Relaxed structures from a DFT study of interstitial O near the interface of amorphous Al2O3 on amorphous In3GaZn2O8

They can include metastable forms and reference structures, such as a clean host or a free molecule. Learned potentials proposed many of the starting structures, and made any amorphous part.

A periodic cell (Al52Ga10In30O159Zn20, charge +2), relaxed in r2SCAN:
271
Lattice="11 0 0 0 11 0 0 0 26.1985" pbc="T T T"
O 0.375 10.121 0.191
In 8.304 3.491 0.304
O 7.538 9.443 0.255
In 2.543 3.75 0.594
O 5.584 7.105 0.618
Zn 6.894 0.193 0.82
Zn 3.571 0.365 0.756
Ga 5.743 5.215 1.046
O 9.269 5.161 0.993
In 3.505 7.439 1.086
In 9.407 9.153 1.104
O 5.971 3.164 1.155
O 1.359 7.764 1.181
O 3.861 5.2 1.41
In 0.116 6.064 1.415
Zn 0.059 2.477 1.566
O 9.191 2.265 1.713
O 3.29 9.694 1.713
O 3.307 2.061 1.899
Zn 1.351 9.743 1.935
O 1.045 4.004 2.273
O 9.42 7.503 2.414
O 5.852 0.101 2.464
O 0.862 0.829 2.541
O 8.85 10.571 2.569
Zn 8.463 5.722 2.667
In 5.326 2.123 2.807
O 6.536 5.6 2.766
O 3.989 7.269 3.152
Ga 2.344 1.56 3.432
Zn 4.114 5.183 3.389
Ga 10.338 0.146 3.486
Zn 8.876 2.759 3.521
In 4.321 9.497 3.52
O 0.568 6.538 3.621
O 0.223 9.469 3.597
O 7.17 1.99 3.936
O 9.441 4.531 4.016
Ga 10.178 7.752 4.108
In 7.279 10.711 4.146
O 3.586 0.421 4.25
O 4.703 3.537 4.238
Zn 2.334 7.14 4.23
In 0.642 4.46 4.314
O 6.15 8.948 4.268
In 6.399 6.891 4.533
O 10.049 1.531 4.623
O 2.647 5.311 4.808
O 1.779 2.589 4.854
O 8.523 7.142 5.021
O 2.97 8.743 5.16
Zn 1.19 9.481 5.302
In 6.362 2.888 5.638
O 8.849 10.175 5.566
O 6.848 4.997 5.705
O 10.842 8.124 5.883
Zn 4.343 0.526 6.015
O 6.403 0.544 6.006
In 8.956 5.055 6.044
In 3.212 3.854 6.079
O 0.095 4.829 6.343
O 5.157 6.93 6.257
Zn 1.195 1.563 6.431
In 9.123 1.048 6.463
O 4.565 2.379 6.639
O 8.198 2.985 6.779
In 8.861 8.437 6.822
O 1.309 10.65 6.775
Zn 0.401 6.59 7.036
In 3.885 8.3 7.052
Zn 5.844 5.486 7.308
O 10.695 1.713 7.576
O 2.121 2.857 7.631
O 9.368 6.484 7.648
O 4.319 10.348 7.596
O 1.784 7.816 7.818
O 7.151 8.803 7.971
In 6.423 10.817 8.022
O 4.181 4.718 8.084
Ga 0.909 9.518 8.141
O 8.341 0.606 8.412
In 3.976 2.579 8.69
O 10.158 9.246 8.765
In 7.784 2.813 8.866
In 0.38 3.063 8.931
O 6.841 4.865 8.922
O 5.936 1.748 8.969
Zn 8.662 5.652 9.236
O 4.348 8.068 9.161
O 9.519 3.918 9.643
Zn 2.331 7.59 9.743
In 6.518 8.142 9.83
O 1.761 9.747 9.777
In 3.888 10.155 9.796
O 3.208 1.142 10.004
In 4.849 5.228 10.04
In 9.286 0.13 10.182
O 1.808 3.707 10.277
Ga 10.151 8.122 10.294
O 6.014 10.164 10.263
O 8.504 7.253 10.393
O 10.807 1.501 10.46
O 0.545 6.974 10.491
Zn 1.433 0.494 10.653
O 4.606 3.297 10.759
O 8 1.787 10.883
Zn 6.01 1.838 10.971
O 3.221 6.346 10.974
O 6.018 6.545 11.163
Ga 2.949 2.753 11.529
O 9.9 9.55 11.534
In 1.419 5.341 11.554
In 9.472 3.007 11.749
O 3.649 9.448 11.911
Zn 7.872 6.436 12.13
O 2.062 1.313 12.33
Zn 5.514 10.295 12.34
In 4.462 7.419 12.356
O 10.862 4.358 12.526
O 8.068 4.539 12.511
O 5.363 1.143 12.624
O 2.741 4.169 12.723
O 6.147 8.592 12.803
O 10.001 1.538 13.335
Ga 9.936 8.913 13.31
O 8.637 7.601 13.501
In 2.438 9.411 13.611
Ga 0.823 1.379 13.652
O 5.866 4.416 13.732
O 0.608 8.196 13.708
O 5.05 3.408 14.029
O 3.306 7.486 14.016
Al 7.764 4.234 14.234
Ga 6.002 1.577 14.281
Al 0.073 4.232 14.258
O 7.605 2.483 14.538
Zn 3.27 4.479 14.458
O 1.244 10.845 14.548
In 7.121 8.668 14.607
O 0.943 2.808 14.784
O 1.232 5.435 14.775
O 9.404 9.926 14.808
O 6.473 10.712 14.758
O 9.477 4.563 14.953
Al 0.797 7.108 15.107
In 9.104 1.102 15.244
O 7.272 5.633 15.351
O 3.119 9.43 15.664
O 3.977 5.774 15.85
O 10.188 7.265 15.888
Al 3.646 7.667 15.876
O 5.611 7.682 15.901
O 5.23 1.561 16.033
Al 8.95 5.981 15.969
O 2.912 3.553 16.316
Al 5.713 5.851 16.341
Al 9.737 8.981 16.33
Al 1.829 10.492 16.262
O 1.93 7.112 16.433
Al 6.178 0.11 16.475
Al 1.177 2.621 16.594
Al 2.168 5.27 16.634
O 8.037 8.485 16.61
O 10.333 2.069 16.719
O 7.891 0.39 16.885
O 2.034 1.114 16.867
O 0.275 9.715 16.937
Al 4.463 2.89 16.969
O 5.698 4.18 17.148
O 0.531 4.295 17.134
O 5.487 9.818 17.407
Al 9.745 3.57 17.498
O 8.86 5.147 17.517
Al 6.493 8.241 17.494
O 7.997 2.891 17.885
O 6.593 6.391 17.94
O 3.93 7.752 17.885
Al 7.216 4.475 18.089
O 2.579 10.229 18.203
Al 7.915 1.246 18.427
O 2.478 5.315 18.395
Al 4.086 9.403 18.381
O 4.142 2.059 18.472
Al 2.502 1.105 18.719
Al 0.817 9.61 18.679
O 1.375 2.554 18.771
Al 2.693 6.97 18.887
Al 1.087 4.373 19.091
O 6.424 0.6 19.156
O 1.309 7.998 19.19
O 6.802 8.537 19.247
O 10.144 3.482 19.282
O 10.128 9.093 19.277
O 9.311 0.888 19.442
O 0.005 5.739 19.523
O 0.784 0.202 19.568
Al 10.865 1.845 19.584
Al 7.187 6.81 19.692
O 7.462 4.766 19.86
Al 10.643 7.443 19.928
Al 5.026 1.551 19.954
Al 9.39 5.044 20.038
O 8.896 6.822 20.06
O 4.513 9.376 20.159
Al 6.357 9.979 20.317
Al 9.458 10.336 20.296
O 3.329 0.868 20.402
O 3.423 6.783 20.494
O 5.881 2.849 20.93
O 1.849 4.279 20.856
O 5.907 6.405 20.872
O 7.948 10.196 21.098
O 0.434 1.899 21.299
Al 6.085 4.657 21.301
Al 4.792 7.768 21.28
O 5.545 0.374 21.403
Al 0.937 0.184 21.488
Al 3.77 10.482 21.506
Al 2.936 5.491 21.574
O 2.062 9.821 21.565
O 9.741 4.679 21.744
O 0.119 7.434 21.65
O 10.402 10.385 21.76
O 6.139 8.778 21.966
Al 1.396 3.089 22.084
O 4.341 4.574 22.177
Al 6.419 1.713 22.256
Al 1.696 8.159 22.401
Al 0.123 5.752 22.566
O 3.614 8.255 22.584
O 8.114 2.141 22.687
O 1.899 6.311 22.738
Al 7.55 9.491 22.669
O 7.139 4.777 22.81
Al 8.695 3.87 22.916
O 2.784 2.392 22.973
O 0.693 4.067 23.305
O 3.952 10.887 23.326
O 0.997 0.415 23.454
Al 4.128 3.413 23.508
O 8.986 8.845 23.484
Al 10.451 9.968 23.457
O 7.024 10.967 23.643
O 5.567 2.374 23.678
Al 2.634 0.873 23.892
O 0.746 8.788 23.878
O 10.13 5.947 24.008
O 5.002 6.38 24.081
Al 8.343 1.207 24.23
Al 6.551 5.705 24.23
Al 4.125 7.842 24.206
Al 5.372 10.726 24.379
Al 9.291 7.363 24.491
O 9.791 0.273 24.573
O 9.28 3.492 24.555
O 7.575 7.049 24.837
O 5.366 9.025 24.825
Al 10.973 4.087 24.901
Al 0.48 0.698 25.347
O 4 3.389 25.285
O 2.805 8.016 25.346
O 2.306 0.758 25.576
Al 5.665 2.572 25.596
O 6.576 4.544 25.568
Al 1.018 8.432 25.646
O 7.434 1.736 25.656
O 5.162 0.731 25.832
O 0.355 2.446 25.806
Al 6.552 8.15 25.823
O 10.25 7.832 25.885
O 1.048 5.027 25.974

A periodic cell (Al52Ga10In30O159Zn20, charge +2), relaxed in r2SCAN:
271
Lattice="11 0 0 0 11 0 0 0 26.1985" pbc="T T T"
O 0.329 10.063 0.21
O 7.531 9.468 0.252
In 8.247 3.513 0.368
In 2.543 3.732 0.646
O 5.548 7.146 0.649
Zn 6.919 0.226 0.809
Zn 3.593 0.322 0.766
O 9.212 5.165 1.044
Ga 5.723 5.251 1.056
In 3.468 7.437 1.102
In 9.394 9.12 1.068
O 5.96 3.185 1.163
O 1.319 7.728 1.175
O 3.843 5.204 1.423
In 0.071 6.038 1.407
Zn 0.051 2.401 1.619
O 9.182 2.248 1.706
O 3.268 9.659 1.73
O 3.291 2.023 1.912
Zn 1.333 9.71 1.952
O 1.039 3.939 2.294
O 5.836 0.09 2.439
O 9.412 7.496 2.398
O 8.841 10.544 2.548
O 0.852 0.766 2.561
Zn 8.435 5.728 2.731
In 5.316 2.11 2.793
O 6.501 5.603 2.784
O 3.943 7.248 3.175
Ga 2.324 1.524 3.449
Zn 4.103 5.169 3.408
Ga 10.31 0.08 3.51
Zn 8.866 2.735 3.518
In 4.278 9.453 3.549
O 0.54 6.489 3.607
O 0.22 9.421 3.62
O 7.16 1.971 3.916
O 9.418 4.5 4.037
Ga 10.172 7.722 4.093
In 7.252 10.683 4.112
O 4.686 3.509 4.236
Zn 2.289 7.104 4.247
O 3.54 0.365 4.26
In 0.62 4.42 4.325
O 6.119 8.919 4.269
O 10.066 1.519 4.593
In 6.368 6.871 4.561
O 2.622 5.275 4.811
O 1.774 2.548 4.887
O 8.508 7.096 4.989
O 2.909 8.705 5.187
Zn 1.143 9.464 5.356
O 8.866 10.152 5.491
In 6.332 2.85 5.62
O 6.823 4.976 5.714
O 10.818 8.068 5.884
Zn 4.306 0.489 6.012
O 6.351 0.507 5.952
In 3.186 3.839 6.105
In 8.936 4.997 6.076
O 0.082 4.8 6.346
O 5.083 6.864 6.257
In 9.147 1.027 6.415
Zn 1.188 1.553 6.482
O 4.536 2.348 6.634
O 8.165 2.938 6.735
In 8.853 8.388 6.768
O 1.192 10.631 6.842
Zn 0.347 6.546 7.073
In 3.826 8.254 7.065
Zn 5.81 5.444 7.31
O 10.658 1.824 7.549
O 4.275 10.297 7.575
O 2.116 2.84 7.686
O 9.32 6.432 7.676
O 7.092 8.73 7.796
O 1.728 7.759 7.857
In 6.393 10.763 7.956
O 4.14 4.689 8.077
Ga 0.918 9.469 8.217
O 8.332 0.519 8.289
In 3.987 2.517 8.693
In 7.787 2.735 8.828
O 10.152 9.184 8.81
O 5.944 1.698 8.938
O 6.795 4.802 8.882
In 0.406 3.066 9.005
O 4.276 8.01 9.157
Zn 8.615 5.57 9.305
O 9.479 3.81 9.58
In 6.464 8.086 9.644
Zn 2.245 7.469 9.781
In 3.929 10.099 9.845
O 1.786 9.655 9.85
O 3.214 1.063 9.963
In 9.294 10.954 10.02
In 4.766 5.179 10.051
O 6.056 10.107 10.118
O 10.811 1.353 10.37
O 1.78 3.732 10.411
O 8.439 7.252 10.357
Ga 10.131 8.035 10.354
O 0.489 6.868 10.579
Zn 1.473 0.446 10.671
O 4.609 3.229 10.727
O 8.004 1.531 10.798
Zn 6.006 1.642 10.923
O 3.153 6.293 11.049
O 5.928 6.576 11.031
O 9.864 9.509 11.521
Ga 2.979 2.777 11.575
In 9.51 2.593 11.719
O 7.816 4.194 11.697
In 1.367 5.311 11.853
O 3.793 9.538 12.01
Zn 7.641 6.993 12.162
O 2.096 1.313 12.313
In 4.443 7.466 12.277
O 10.678 4.063 12.425
O 5.388 1.188 12.663
O 7.69 5.025 12.752
O 6.27 8.442 12.796
Zn 5.574 10.288 12.781
O 2.882 4.103 12.862
O 10.096 1.265 13.318
Ga 9.971 9.077 13.336
O 8.755 7.683 13.579
Ga 0.904 1.426 13.671
O 0.655 8.427 13.737
In 2.512 9.477 13.671
O 0.843 5.688 13.983
O 3.41 7.532 14.012
Al 10.892 4.247 14.148
Ga 5.932 2.037 14.175
O 5.704 3.894 14.236
O 7.756 2.452 14.387
Al 7.521 4.24 14.445
Zn 3.852 4.497 14.386
O 1.399 10.957 14.615
O 0.887 2.915 14.734
In 7.169 8.559 14.703
O 6.348 10.485 14.67
Al 0.746 7.114 14.934
O 9.434 9.965 14.895
O 9.366 4.558 14.988
In 9.153 1.095 15.241
O 7.259 5.75 15.423
O 3.114 9.399 15.74
O 5.254 1.61 15.902
O 4.056 5.787 15.913
O 10.225 7.277 15.885
Al 3.649 7.65 15.872
Al 8.965 6.024 15.998
O 5.626 7.717 15.997
O 1.922 6.899 16.198
Al 6.122 0.093 16.301
O 2.999 3.554 16.268
Al 1.873 10.534 16.319
Al 9.8 8.978 16.369
Al 1.215 2.674 16.508
Al 5.752 5.899 16.457
O 10.376 2.097 16.696
Al 2.359 5.217 16.703
O 8.107 8.474 16.694
O 7.804 0.438 16.79
O 2.055 1.178 16.888
Al 4.534 2.896 16.951
O 0.626 4.345 17.034
O 0.321 9.739 16.962
O 5.736 4.204 17.231
O 5.502 9.877 17.42
Al 9.775 3.598 17.451
O 8.89 5.18 17.548
Al 6.541 8.306 17.546
O 8.033 2.911 17.846
O 3.846 7.772 17.881
O 6.612 6.434 18.016
Al 7.258 4.484 18.146
O 2.596 10.289 18.218
Al 7.903 1.251 18.361
O 4.205 2.059 18.445
Al 4.088 9.427 18.366
O 2.533 5.329 18.455
Al 2.538 1.172 18.723
Al 0.838 9.65 18.702
O 1.416 2.608 18.816
Al 2.703 6.986 18.971
Al 1.107 4.399 19.118
O 6.46 0.64 19.186
O 10.189 3.519 19.223
O 1.322 8.028 19.187
O 6.816 8.584 19.29
O 10.14 9.122 19.275
O 9.322 0.904 19.369
O 0.028 5.78 19.478
O 0.79 0.239 19.577
Al 10.878 1.874 19.564
Al 7.202 6.85 19.738
O 7.494 4.781 19.898
Al 10.652 7.472 19.922
Al 5.063 1.594 19.968
Al 9.418 5.068 20.001
O 8.917 6.846 20.071
O 4.513 9.405 20.158
Al 6.36 10.044 20.322
Al 9.455 10.376 20.276
O 3.345 0.932 20.402
O 3.42 6.809 20.564
O 1.825 4.336 20.913
O 5.917 6.438 20.908
O 5.89 2.887 20.965
O 7.953 10.252 21.099
O 0.416 1.928 21.299
Al 6.109 4.681 21.341
Al 4.802 7.811 21.32
O 5.55 0.418 21.405
Al 0.931 0.215 21.489
Al 3.778 10.54 21.49
O 0.139 7.453 21.641
O 2.07 9.859 21.561
O 9.816 4.651 21.671
Al 2.928 5.524 21.655
O 10.397 10.408 21.747
O 6.133 8.838 21.996
Al 1.359 3.116 22.105
O 4.339 4.602 22.225
Al 6.468 1.737 22.297
Al 1.691 8.191 22.412
Al 0.087 5.766 22.563
O 3.595 8.278 22.608
O 8.138 2.28 22.7
Al 7.538 9.586 22.679
O 7.16 4.857 22.845
O 1.858 6.329 22.808
O 2.747 2.418 23.009
Al 8.779 4.059 22.985
O 3.961 10.925 23.308
O 0.988 0.432 23.448
O 0.641 4.069 23.354
Al 10.421 9.997 23.444
Al 4.113 3.418 23.528
O 8.954 8.895 23.486
O 7.024 0.083 23.613
O 5.562 2.406 23.698
O 9.82 5.904 23.812
Al 2.628 0.869 23.894
O 0.72 8.816 23.875
O 4.966 6.423 24.116
Al 4.105 7.893 24.232
Al 8.452 1.416 24.254
Al 6.518 5.755 24.252
Al 9.21 7.381 24.445
Al 5.384 10.786 24.364
O 9.797 0.306 24.581
O 9.313 3.371 24.609
O 5.339 9.086 24.843
O 7.516 7.106 24.864
Al 0.036 3.857 24.972
O 3.973 3.385 25.31
Al 0.5 0.607 25.363
O 2.773 8.024 25.359
O 2.319 0.617 25.569
Al 5.65 2.582 25.604
O 6.56 4.591 25.588
Al 0.987 8.404 25.636
O 7.425 1.774 25.671
O 5.159 0.756 25.84
O 10.234 7.759 25.826
Al 6.506 8.198 25.847
O 0.433 2.333 25.864
O 0.984 4.952 25.992

A periodic cell (Al52Ga10In30O159Zn20, charge +2), relaxed in r2SCAN:
271
Lattice="11 0 0 0 11 0 0 0 26.1985" pbc="T T T"
O 0.364 10.127 0.208
In 8.296 3.498 0.309
O 7.525 9.443 0.272
In 2.53 3.753 0.594
O 5.566 7.109 0.608
Zn 6.871 0.189 0.834
Zn 3.559 0.37 0.774
Ga 5.729 5.222 1.034
O 9.269 5.174 0.978
In 3.498 7.454 1.102
In 9.394 9.152 1.116
O 5.963 3.174 1.157
O 1.353 7.776 1.192
O 3.852 5.202 1.42
In 0.111 6.078 1.419
Zn 0.031 2.508 1.579
O 9.168 2.271 1.725
O 3.277 9.703 1.74
O 3.294 2.063 1.927
Zn 1.338 9.749 1.952
O 1.036 4.029 2.277
O 9.422 7.512 2.44
O 5.822 0.117 2.482
O 0.84 0.852 2.54
O 8.833 10.561 2.594
O 6.534 5.605 2.744
Zn 8.464 5.726 2.652
In 5.323 2.139 2.807
O 3.978 7.277 3.17
Zn 4.097 5.181 3.395
Ga 10.324 0.17 3.476
Ga 2.318 1.563 3.454
Zn 8.844 2.775 3.529
O 0.569 6.57 3.648
O 0.221 9.497 3.63
In 4.298 9.502 3.557
O 7.153 1.983 3.971
O 9.428 4.546 4.011
Ga 10.18 7.779 4.14
O 6.151 8.947 4.232
In 7.259 10.719 4.165
O 3.485 0.38 4.308
O 4.672 3.521 4.258
In 0.626 4.485 4.307
Zn 2.334 7.153 4.269
In 6.408 6.905 4.496
O 10.032 1.544 4.627
O 2.649 5.318 4.816
O 1.744 2.599 4.876
O 8.526 7.175 5.053
O 2.978 8.728 5.234
Zn 1.213 9.529 5.32
O 6.842 4.997 5.618
O 8.782 10.205 5.636
In 6.309 2.873 5.657
O 10.849 8.175 5.931
O 6.264 0.503 5.993
In 8.944 5.061 6.044
Zn 4.234 0.503 6.08
In 3.164 3.838 6.077
O 0.086 4.861 6.317
O 5.209 6.986 6.267
In 9.128 1.106 6.473
Zn 1.143 1.608 6.483
O 4.51 2.368 6.685
O 8.13 3.008 6.79
O 1.339 10.684 6.82
In 8.842 8.447 6.864
Zn 0.388 6.606 7.039
In 3.896 8.268 7.13
Zn 5.912 5.516 7.233
O 10.651 1.797 7.631
O 2.086 2.894 7.695
O 9.383 6.491 7.66
O 4.277 10.311 7.703
O 1.813 7.789 7.892
O 4.174 4.751 8.035
In 6.407 10.788 7.986
Ga 0.967 9.508 8.144
O 7.24 8.83 8.175
O 8.28 0.64 8.36
In 3.922 2.68 8.729
O 6.832 4.946 8.838
O 10.231 9.243 8.811
In 7.726 2.845 8.9
O 5.869 1.838 9.021
In 0.395 3.056 9.085
Zn 8.656 5.642 9.23
O 4.466 7.945 9.255
O 9.454 3.872 9.682
In 4.798 5.691 9.789
O 1.852 9.734 9.792
Zn 2.221 7.568 9.855
In 3.94 10.145 9.903
In 9.396 0.076 10.012
O 3.359 1.249 10.188
In 6.688 8.32 10.158
O 6.017 10.351 10.202
Ga 10.192 8.073 10.343
O 10.895 1.419 10.43
O 1.985 3.667 10.371
O 8.553 7.21 10.441
O 0.528 6.879 10.593
Zn 1.462 0.405 10.719
O 8.066 1.563 10.848
O 4.697 3.714 10.908
Zn 6.138 1.264 10.956
O 5.96 3.391 11.117
O 3.184 6.385 11.079
O 6.058 6.526 11.21
O 9.908 9.546 11.495
Ga 2.967 2.556 11.637
In 9.313 2.86 11.829
In 1.499 5.268 11.818
O 3.689 9.521 12.007
Zn 7.935 6.299 12.13
O 2.042 1.14 12.408
O 10.918 3.963 12.365
In 4.53 7.481 12.352
O 7.996 4.449 12.553
O 6.274 8.699 12.565
O 5.173 1.253 12.673
O 2.977 3.964 12.831
Zn 5.362 10.368 12.922
O 9.985 1.393 13.341
Ga 9.913 8.957 13.268
O 8.673 7.564 13.436
Ga 0.781 1.356 13.692
O 0.606 8.32 13.674
In 2.409 9.442 13.66
O 0.979 5.607 13.978
O 3.402 7.519 14.007
Al 10.981 4.184 14.105
Ga 5.84 2.059 14.182
O 5.671 3.905 14.185
Al 7.533 4.176 14.251
Zn 3.83 4.437 14.417
O 7.654 2.376 14.451
In 7.145 8.519 14.549
O 1.23 10.865 14.638
O 0.951 2.856 14.731
O 6.29 10.435 14.676
O 9.375 9.887 14.797
O 9.436 4.492 14.901
Al 0.748 7.041 14.904
In 9.086 1.051 15.237
O 7.273 5.675 15.304
O 3.06 9.371 15.709
O 10.194 7.211 15.794
O 5.202 1.566 15.905
O 4.041 5.757 15.901
Al 8.969 5.917 15.897
Al 3.635 7.623 15.863
O 5.625 7.671 15.904
O 1.903 6.87 16.195
Al 6.091 0.057 16.297
O 2.995 3.519 16.273
Al 9.762 8.915 16.284
Al 1.808 10.48 16.317
Al 5.774 5.837 16.364
Al 1.206 2.624 16.512
O 8.074 8.451 16.601
O 10.364 2.052 16.675
Al 2.348 5.184 16.696
O 7.777 0.377 16.794
O 2.036 1.121 16.882
Al 4.52 2.856 16.961
O 0.622 4.298 17.043
O 0.258 9.673 16.96
O 5.734 4.158 17.193
Al 9.762 3.541 17.448
O 5.469 9.826 17.39
O 8.871 5.111 17.465
Al 6.534 8.266 17.473
O 3.836 7.737 17.849
O 8.024 2.847 17.855
O 6.616 6.395 17.941
Al 7.257 4.432 18.101
O 2.563 10.225 18.209
Al 7.886 1.191 18.365
O 4.181 2.011 18.448
O 2.523 5.295 18.446
Al 4.072 9.386 18.36
Al 2.511 1.11 18.72
Al 0.802 9.595 18.701
O 1.397 2.56 18.804
Al 2.698 6.952 18.95
Al 1.097 4.359 19.105
O 6.44 0.575 19.188
O 10.165 3.479 19.234
O 1.305 7.973 19.175
O 6.812 8.542 19.234
O 10.135 9.078 19.321
O 9.307 0.86 19.378
O 0.013 5.726 19.504
O 0.776 0.198 19.573
Al 10.864 1.834 19.562
Al 7.194 6.81 19.675
O 7.487 4.732 19.86
Al 10.643 7.424 19.936
Al 5.037 1.524 19.958
Al 9.405 5.027 20.034
O 8.9 6.8 20.055
O 4.51 9.353 20.147
Al 6.358 9.975 20.31
Al 9.45 10.341 20.298
O 3.333 0.857 20.398
O 3.427 6.776 20.538
O 5.878 2.832 20.937
O 1.838 4.294 20.887
O 5.914 6.389 20.853
O 7.944 10.201 21.105
O 0.414 1.902 21.294
Al 6.094 4.641 21.296
Al 4.807 7.758 21.297
O 5.533 0.352 21.416
Al 0.925 0.188 21.487
Al 3.763 10.461 21.508
Al 2.938 5.485 21.622
O 2.044 9.819 21.564
O 9.757 4.66 21.739
O 0.133 7.415 21.652
O 10.386 10.402 21.77
O 6.153 8.761 21.966
Al 1.376 3.085 22.092
O 4.349 4.562 22.192
Al 6.419 1.692 22.262
Al 1.691 8.158 22.413
Al 0.135 5.749 22.576
O 3.617 8.284 22.585
O 8.111 2.141 22.691
Al 7.551 9.495 22.674
O 7.144 4.777 22.807
O 1.913 6.317 22.784
Al 8.699 3.868 22.914
O 2.769 2.384 22.975
O 0.692 4.066 23.321
O 3.938 10.886 23.334
O 0.982 0.417 23.462
Al 4.123 3.391 23.509
O 8.985 8.853 23.496
Al 10.449 9.983 23.466
O 7.019 10.975 23.645
O 5.56 2.354 23.684
Al 2.62 0.867 23.899
O 0.739 8.794 23.887
O 10.122 5.945 24.007
O 5.009 6.407 24.055
Al 8.34 1.218 24.24
Al 6.549 5.711 24.221
Al 4.12 7.86 24.21
Al 5.363 10.739 24.382
Al 9.291 7.367 24.495
O 9.784 0.283 24.592
O 9.275 3.487 24.558
O 7.573 7.052 24.841
O 5.365 9.038 24.827
Al 10.964 4.098 24.912
O 3.993 3.385 25.288
Al 0.47 0.708 25.367
O 2.803 8.031 25.357
O 2.297 0.758 25.586
Al 5.66 2.571 25.6
O 6.562 4.55 25.562
O 7.423 1.742 25.664
Al 1.013 8.441 25.654
O 5.153 0.732 25.847
O 0.356 2.46 25.822
Al 6.545 8.154 25.821
O 10.245 7.834 25.895
O 1.044 5.04 25.979
